Simulation summary

Within r2SCAN+U, K3FeOs2O9 in P-3m1 is found to have a Drude plasma energy ħΩ_p of 2.47 eV, a Fermi-surface rms average of v_F of 2.90 ×10⁵ m/s, a ρ_0λ product of 24.5 ×10⁻¹⁶ Ω m², a plasma frequency along the direction where it is lowest of 0.66 eV, a maximum plasma frequency of 2.99 eV and an electrical resistivity times electron mean free path (ρ·λ) for transport along the best axis of 16.7 ×10⁻¹⁶ Ω m².
intermetallic TaFe6Al5 in P2/m, no. 10 was studied in r2SCAN, where its Drude plasma energy ħΩ_p equals 2.09 eV, its Fermi-surface rms average of v_F equals 2.04 ×10⁵ m/s, its ρ_0λ product equals 26.6 ×10⁻¹⁶ Ω m², its plasma frequency along the direction where it is lowest equals 1.19 eV, its maximum plasma frequency equals 2.97 eV and its electrical resistivity times electron mean free path (ρ·λ) for transport along the best axis equals 14.8 ×10⁻¹⁶ Ω m².
Within r2SCAN, As1 Au1 C2 V4 in P-6m2, no. 187 is found to have a Drude plasma energy ħΩ_p of 2.97 eV, a Fermi-surface rms average of v_F of 2.47 ×10⁵ m/s, a ρ_0λ product of 15.3 ×10⁻¹⁶ Ω m², a plasma frequency along the direction where it is lowest of 2.74 eV, a maximum plasma frequency of 3.08 eV and an electrical resistivity times electron mean free path (ρ·λ) for transport along the best axis of 14.1 ×10⁻¹⁶ Ω m².
intermetallic Ca2LaRu in Pnma, no. 62 was studied in r2SCAN, where its Drude plasma energy ħΩ_p equals 1.94 eV, its Fermi-surface rms average of v_F equals 2.70 ×10⁵ m/s, its ρ_0λ product equals 38.5 ×10⁻¹⁶ Ω m², its plasma frequency along the direction where it is lowest equals 1.63 eV, its maximum plasma frequency equals 2.19 eV and its electrical resistivity times electron mean free path (ρ·λ) for transport along the best axis equals 32.7 ×10⁻¹⁶ Ω m².